* H_i in a-In-Ga-O (In:Ga = 3:1), 180-atom sample no. 1, Fermi level at the conduction band minimum, against ½H2: HISS (remark: a learned potential made the glass; not checked against measurements) formation energy of the most favorable site in the +1 charge state -1.16 eV
* *RuF5 → *RuF4 + *F on NH*-precovered Ru(0001), 7.9 NH* nm⁻², 1.02 nm² cell: harmonic transition-state theory on rev-vdW-DF2 (remark: this method missed its lab check on clean surfaces' barriers; the layer rearranges into a higher form than its reference, and a lower one may exist; may be too fast, as any rise to the separated fragments isn't counted) log10(kf/s⁻¹) at 200 °C 7.3, log10(kf/s⁻¹) at 300 °C 8.4, log10(kf/s⁻¹) at 400 °C 9.2, log10(sr) at 300 °C, with sr the reactive sticking coefficient without blocking by the layer 0.0
* GaN (P63mc) with Pb on 2.78% of the Ga sites (1.2×10²¹ cm⁻³), periodic array of neutral dopants, at the undoped r2SCAN lattice, no spin-orbit coupling: r²SCAN (remark: not checked against measurements; its carriers are neither clearly free nor bound) magnetic moment per dopant atom 0.94 μB, site-projected magnetic moment of Pb 0.19 μB, moment carried by the atoms neighbouring lead 0.56 μB
* reaction CoCp2(g) + 2 SiH3CH3(g) → CoSi2(s) + 6 C2H2(g) + 5 H2(g): ωB97M(2) with measured sublimation enthalpies and rev-vdW-DF2's formation energy of the solid (remark: the same calculation in ωB97M-V missed its lab check) heat of reaction at 298 K (ΔH) 12.20 eV
* H2 adsorbed on Si-terminated Mo3Si(110) precovered with 17.7 H per nm², 1.35 nm² cell: rev-vdW-DF2 (remark: an adsorbed state may be short-lived; the search may have missed a lower arrangement of the layer) nearest surface Mo distance from adsorbate H 1.88 Å, intra-adsorbate H–H bond length 0.85 Å
* fluorite CaF2, sodium-on-calcium substitution neighboring a sodium-on-calcium substitution, in its lowest form at each charge: r²SCAN (remark: the supercell may bias an open shell's anisotropy; not checked against measurements) min. slope of formation energy vs. (001) biaxial tensile strain across orientational variants of the defect, q = -1, EF = VBM -83 meV/%, upper bound over defect orientations of the formation energy change per unit tensile biaxial strain in the (001) plane, charge -1, Fermi level at VBM 0 meV/%, strain derivative of the defect formation energy for uniaxial stress along [110] (tensile strain positive), charge state -1, EF at the VBM, minimum over defect orientations -22 meV/%, max ∂E_form/∂ε for [110] uniaxial stress, tension positive, maximum taken over orientations, charge state q = -1, εF = VBM 0 meV/%
* Ti (space group #194), bound vacancy–chlorine pair, Cl next to 5 Ti: PBEsol on rescaled r2SCAN geometries (remark: not checked against measurements) ZPE-uncorrected E_bind(Cl_i–vacancy) with attraction taken as positive 1.07 eV, Cl–vacancy binding energy (relative to interstitial Cl, positive for attraction, with r2SCAN ZPE correction) 1.08 eV
* H-passivated AlN(0001), except at the reaction site, reaction GaCl3(g) + NH2* → NH(GaCl2)* + HCl(g) (exchange with a surface group; the two bonds swap partners) at a surface Al atom, H on three top atoms in four, a neighbouring Al bears H, 1.00 nm² cell: ωB97M-V//r2SCAN+rVV10 (remark: not checked against measurements; a higher saddle may lie on the way; a lower path may exist; no saddle was found; the surface rearranged as it relaxed) activation energy from the start of the reaction path 3.20 eV
* F out-diffusion at the stepped Rh(211) surface, the most weakly bound atom of an adsorbed layer of 5.6 F atoms/nm² (4 per cell), with the others left on the surface, from its most stable site up to 2.15 Å deep to that on the surface: rev-vdW-DF2 + harmonic transition-state theory (remark: not checked against measurements; metastable, as a structure with a displaced host atom lies lower; the saddle leads to a state with a displaced host atom; almost no barrier, so only a formal rate) log₁₀[k(200 °C)/s⁻¹] 13.0, log₁₀[k(300 °C)/s⁻¹] 13.1, log₁₀[k(400 °C)/s⁻¹] 13.1
* the gas-phase abstraction Ir(EtCp)(CO)2 + O → Ir(cyclo[C(CHCH3)CHCHCHCH])(CO)2 + OH: ωB97X-D3(BJ) transition-state entropy relative to the separated reactants at 298 K and 1 bar for the triplet pathway -129.9 J/(mol K), ZPE correction to ΔH‡ (triplet surface, relative to separated reactants) -14.0 kJ/mol
* RhSi (space group #62), chromium interstitial migration, axes b < a < c: optB86b-vdW on r2SCAN geometries (remark: not checked against measurements) migration barrier Em (∥ [010]) 1.08 eV, in-plane migration barrier, (100) plane 1.30 eV, migration barrier in all three dimensions 1.62 eV, solution energy at the highest saddle point, relative to bulk Cr 4.21 eV
* decomposition of chemisorbed or physisorbed SiH2I to surface-bound SiHI and H on Si/Ti-terminated Ti5Si3(0001): RPBE//rev-vdW-DF2 (remark: not checked against measurements; the program warned about an electronic state) reaction energy at infinite separation of the adsorbed species -0.78 eV
* 4H-SiC(000-1):H (1 ML, one H per top C atom), etch step (*Si)3CH + Br(g) → (*Si)3C• + HBr(g) (Br• taking H), 0.98 nm² cell: r2SCAN+rVV10 (remark: not checked against measurements; on the hexagonally stacked one of this polytype's two terraces; the gas has taken charge in one state, which semilocal DFT tends to put too low; without the halogen atom's spin-orbit coupling) reactant adsorption energy before reaction (negative means binding) -0.94 eV
* monoclinic ZrO2 (space group #14), hafnium-on-zirconium substitution neighboring an interstitial fluorine atom, charge -1, atom: Hf with 7 O at 2.05 to 2.26 Å, part of the defect: r²SCAN ground-state partial charge on hafnium from Bader analysis 2.64 e
* HfZrO4 (space group Pc), La on Hf's site next to Ta on Hf's site, polar orthorhombic phase, Hf and Zr in alternate (001) planes, charge -1, spin 1/2, about C1 symmetry, nucleus: La with 8 O at 2.22 to 2.96 Å, part of the defect, 3.79 Å from the atom with the most spin: HSE06 (remark: hardly checked against measurements for such a metal; the isotropic part lacks core polarization) isotropic HFCC for lanthanum-139 -2.82 MHz, ¹³⁹La dipolar hyperfine term A_dip (A∥ = A_iso + 2A_dip) 0.86 MHz
* amorphous In-Ga-Zn oxide (In:Ga:Zn = 5:1:6), O atom (bonded to 4 In; 2.49 Å from the defect) at interstitial H (charge +1; as a hydroxyl; nearest metals In at 2.6 Å, In at 2.6 Å, Zn at 2.7 Å, Zn at 2.7 Å and In at 3.0 Å): r²SCAN (remark: such values missed their lab check; a learned potential made the glass) electric quadrupole coupling constant C_Q of the O-17 nucleus -1.50 MHz, quadrupolar asymmetry parameter ηQ 0.29